Computed values

* amorphous HfO₂ with 6.7 OH/nm², reaction Hf(NEtMe)4 → HfC12H32N4(H)* (in which the surface's O-H bond parts, with what it took from the surface in brackets; Hf(NEtMe)4 = tetrakis(ethylmethylamido)hafnium) at a full inhibitor layer of bis(dimethylamino)dimethylsilane (bound by SiMe2(NMe2)2 + H* → SiC4H12N* + C2H7N; 1.7 per nm²), less one molecule per cell,, 1.19 nm² periodic slab, gas held at 10 Pa: transition-state theory on optB88-vdW//r2SCAN+rVV10 (remark: not checked against measurements; a product has no bond to the surface, and might desorb; crowded by its periodic images; one patch of a glass that a learned potential made; the product can fall back, so it assumes a further step that takes 1 s; with estimated vibrations) lg(r_net / s⁻¹) per site, competing pathways excluded, T = 150 °C -1.6, lg(r_net / s⁻¹) per site, competing pathways excluded, T = 250 °C -1.8, lg(r_net / s⁻¹) per site, competing pathways excluded, T = 350 °C -4.0